Computed values

reaction SiHCl3* → SiHCl2* + Cl* on Ru/Si-terminated CsCl-type RuSi(110) with 16.5 Ru per nm² preadsorbed, slab area 0.97 × 10⁻¹⁴ cm² per cell by harmonic transition-state theory on RPBE//rev-vdW-DF2 (remark: the surface itself rearranges; the program warned about an electronic state; an adsorbed state may be short-lived; the saddle is mainly another motion than the bond's breaking; further bonds break past the saddle) -> log10 of the reverse rate constant in s⁻¹ at 300 °C, per site at unit coverages -8.5
dissociation of adsorbed SiH2Cl2 into adsorbed SiHCl2 and H on the Si-terminated C54-TiSi2(111) surface precovered with 1.7 C6H6/nm², slab area 1.82 × 10⁻¹⁴ cm² per cell by harmonic transition-state theory on rev-vdW-DF2 (remark: this method missed its lab check on clean surfaces' barriers) -> log10 of the reverse rate constant in s⁻¹ at 300 °C, per site at unit coverages 7.9, log10(sr) at 300 °C, with sr the reactive sticking coefficient without blocking by the layer 0.0
reaction of adsorbed Al(CH3)2 with adsorbed RhCl(CO)2 to form adsorbed Al(CH3)2Cl and Rh(CO)2 on Rh(111) by harmonic transition-state theory on r²SCAN+rVV10//rev-vdW-DF2 (remark: the same calculation in rev-vdW-DF2 missed its lab check on barriers; a ligand is bound by another atom than usual; the slab's lower magnetic state isn't used) -> log10 of the reverse rate constant in s⁻¹ at 300 °C, per site at unit coverages 8.9
MoF6* dissociation to MoF5* + F* on F/Mo(110) with an initial coverage of 10.7 F atoms/nm², slab area 1.12 × 10⁻¹⁴ cm² per cell by harmonic transition-state theory on RPBE//rev-vdW-DF2 (remark: the layer rearranges into a higher form than its reference, and a lower one may exist; an adsorbed state may be short-lived; it may split as it lands; the layer has a lower arrangement that the search missed; DFT didn't follow the whole path) -> log10 of the reverse rate constant in s⁻¹ at 300 °C, per site at unit coverages 5.6
fragmentation of cyclo[CH(SiCl3)CHCHCHCH] into Cp and SiCl3 (all species adsorbed) on the (210) plane of HfSi (Si termination, axes ordered b < c < a) by harmonic transition-state theory on RPBE//rev-vdW-DF2 -> log10 of the reverse rate constant in s⁻¹ at 300 °C, per site at unit coverages -8.4, base-10 logarithm of the reactive sticking coefficient at 300 °C -13.0
the reaction Ni(cyclo[CCHCHCHCH])(NO)* → Ni(NO)* + cyclo[CCHCHCHCH]* on Al-terminated NiAl(100) by harmonic transition-state theory on rev-vdW-DF2 (remark: this method missed its lab check on barriers; a lower path, on which other bonds change too, may exist) -> log10 of the reverse rate constant in s⁻¹ at 300 °C, per site at unit coverages 6.6
the reaction Ru(chd)* → Ru(cyclo[CH2CHCHCHCHCH])* + H* on Ru(10-15), chd: 1,3-cyclohexadiene by harmonic transition-state theory on r²SCAN+rVV10//rev-vdW-DF2 (remark: the same calculation in rev-vdW-DF2 missed its lab check on barriers; an adsorbate's ring lies on the surface, and has nearly left its metal) -> log10 of the reverse rate constant in s⁻¹ at 300 °C, per site at unit coverages 5.9
the reaction Ir(cod)(Cp)* → Ir(cyclo[CCH2CH2CHCHCH2CH2CH])(Cp)* + H* on Ir(211), cod: 1,5-cyclooctadiene by harmonic transition-state theory on rev-vdW-DF2 (remark: this method missed its lab check on barriers; the barrier may be far too high, as the path may not begin at the reactant's lowest pose) -> log10 of the reverse rate constant in s⁻¹ at 300 °C, per site at unit coverages -8.5
the reaction Al(iPr-amd)(CH3)2* → Al(CH3)2* + iPr-amd* on Al/Cu-terminated θ-CuAl2(101), iPr-amd: N,N'-diisopropylacetamidinate by harmonic transition-state theory on RPBE//rev-vdW-DF2 -> log10 of the reverse rate constant in s⁻¹ at 300 °C, per site at unit coverages 5.8, base-10 logarithm of the reactive sticking coefficient at 300 °C -18.3